r²SCAN+rVV10 predicts that hexamethyldisilazane (HMDS) adsorbed on the bare Cu(100) surface (coverage 0.99 × 10¹⁴ cm⁻², molecular state) has a shortest bond from adsorbate H to surface Cu of 2.19 Å and a largest change in C-H bond length on adsorption of 0.011 Å.